S migration by the vacancy mechanism in Ga2O3 (β-phase, on O's site, paired with a vacancy of O, charge 0) was studied in r2SCAN meta-GGA (remark: this method missed its lab check), where its migration barrier along [0 1 0] equals 3.37 eV.